DFT results

The reaction [C8H17S]* + Ru(tmm)(CO)3 → [C8H17S]Ru(tmm)(CO)2* + CO (Ru(tmm)(CO)3 = tricarbonyl(trimethylenemethane)ruthenium) at a full inhibitor layer of 1-octanethiol (bound by OctSH → C8H17S* + ½ H2; 5.6 per nm²), less one molecule per cell, on pristine TiN(100) (1.78 nm² surface unit cell) was studied in rev-vdW-DF2//r²SCAN+rVV10 (remark: not checked against measurements; from a constrained structure, not a true saddle; the reference layer relaxed to a lower form), where its TS energy relative to separated reactants equals 3.10 eV. The reaction [C6H4N3]* + HfCp(NMe2)3 → NMe2* + [C6H4N3]Hf(C5H5)(NMe2)2* (HfCp(NMe2)3 = (cyclopentadienyl)tris(dimethylamido)hafnium) at a full inhibitor layer of benzotriazole (bound by benzotriazole + OH* → C6H4N3* + H2O; 4.2 per nm²) on amorphous HfO2 with 6.7 OH per nm² (1.19 nm² cell, gas at 10 Pa) was studied in transition-state theory on optB88-vdW//r²SCAN+rVV10 (remark: not checked against measurements; a higher saddle may lie on the way; a product has no bond to the surface, and might desorb; from a constrained structure, not a true saddle; one patch of a glass that a learned potential made; with estimated vibrations), where its log10(k_rev/s⁻¹) at 250 °C equals -11.1.